Simulation summary

compound; symmetry; system; theory; remark; result
aqueous etch step in which water breaks the Si-O bond of the Hf-silicate cluster Si(OH)3-OHf(OH)3 with the aid of H3PO4; -; microsolvated by 3 extra waters, 1 mol/L etchant, associative route, not the most favorable path found; ωB97M-V/C-PCM//B3LYP-D4; "this method missed its lab check; the metal has fewer neighbors than in many solids, so may react far more easily than its film; the metal may hold too few waters; forms with a further bridge, which can be much lower, were left out"; Gibbs free energy of activation ΔG‡ at 25 °C for the greatest climb from the reactants or any previously reached minimum 91.3 kJ mol⁻¹
gallium mononitride; P6_3mc, hexagonal; ordered alloy with boron at a site fraction x = 1/8 on the gallium sublattice, wurtzite, charge-neutral Ga7BN8 supercell, space group P3m1, uniaxial tension along [0001], other stress components relaxed; r2SCAN; -; "Cauchy stress at 1% tensile strain 3.85 GPa; Cauchy stress at 2.5% tensile strain 9.66 GPa; Cauchy stress at 5% tensile strain 18.5 GPa; Cauchy stress at 6.2% tensile strain 22.1 GPa; Cauchy stress at 7.5% tensile strain 25.2 GPa; Cauchy stress at 8.1% tensile strain 26.0 GPa"
non-crystalline In–Ga–Zn oxide with [In]:[Ga]:[Zn] = 1:4:1; -; "O atom (bonded to 3 Ga; 2.83 Å from the defect) at interstitial H (charge -1; as H on metal; nearest metals Ga at 1.6 Å, Ga at 2.1 Å, In at 3.1 Å, Ga at 3.3 Å and Ga at 3.4 Å)"; r2SCAN; "not checked against measurements; a learned potential made the glass; usually not the lowest form at this charge; includes a lasting rearrangement of the glass; without the cell's charged background, about 0.2 eV higher per unit of positive charge; with the core hole its sign may differ"; "O 1s XPS binding energy shift (initial-state approximation) referenced to the mean of all O sites in the defect-free film -0.13 eV; change in the atom's initial-state O 1s binding energy on introducing the defect -0.04 eV"
Al(CH3)2ClI* dissociating to Al(CH3)ClI* + CH3* on Al/Cu-terminated θ-CuAl2 (101); -; -; rev-vdW-DF2; this method puts whole depositions too far uphill; ΔE_rxn (species adsorbed separately) -0.36 eV